First-principles data

Na₂ZnGeO₄ (I4̄, #82), (100) slab by r2SCAN → adsorption energy of whole H2 in r2SCAN -0.11 eV